First-principles data

Crystal, Space group, Functional, Calculated VBM–CBM gap [eV]
K2GaH5, P4/mmm, HISS, 2.43